Simulation summary

| compound | system | method | remark | NQCC C_Q for ¹⁷O [MHz] |
|---|---|---|---|---|
| amorphous InGaZnO4 (cooled at 3 K/ps) | O atom (bonded to 1 Ga and 2 Zn; to 1 In, 1 Ga and 2 Zn without the defect; 3.30 Å from the defect) at an O vacancy (charge +2; the missing O was bonded to 2 In, 1 Ga and 1 Zn; nearest metals In at 2.3 Å, Zn at 2.4 Å, In at 2.4 Å, Ga at 2.7 Å and Zn at 3.2 Å) | HSE06 on r2SCAN geometries | such values missed their lab check; a learned potential made the glass | -5.39 |
| amorphous In-Ga-Zn oxide (In:Ga:Zn = 2:1:2) | O atom (bonded to 2 In and 1 Zn; 3.94 Å from the defect) at interstitial H (charge -1; as a hydroxyl; nearest metals Zn at 2.3 Å, Zn at 2.4 Å, In at 2.5 Å, In at 2.7 Å and In at 3.3 Å) | HSE06 on r2SCAN geometries | such values missed their lab check; a learned potential made the glass; metals trap two of the electrons, and in HSE06 such forms are almost never as stable as charge +1; includes a lasting rearrangement of the glass | 3.89 |